Simulation summary

CdPbSn2Be2Se6 (space group Pm) by PBEsol → E_mix (ref. PbSnBeSe3 and CdSnBeSe3, both P21/m) 7.224 meV per atom